DFT results

formula, case, theory, remark, "desorption rate constant at 200 °C, log10(k/s⁻¹)", "desorption rate constant at 300 °C, log10(k/s⁻¹)", "desorption rate constant at 400 °C, log10(k/s⁻¹)"
Al(N(CH3)2)2(dmap) adsorbed on Al/Cu-terminated η2-CuAl(001) (axes b < c < a), dmap: 1-dimethylamino-2-propoxide, detailed balance with unit sticking on optB88-vdW//rev-vdW-DF2, the same calculation in rev-vdW-DF2 missed its lab check on binding energies, -13.5, -7.4, -3.1
Pt(111) with adsorbed CH3CH2CH3, -, detailed balance with unit sticking on r2SCAN+rVV10//rev-vdW-DF2, the same calculation in rev-vdW-DF2 missed its lab check on binding energies, 9.5, 10.4, 11.1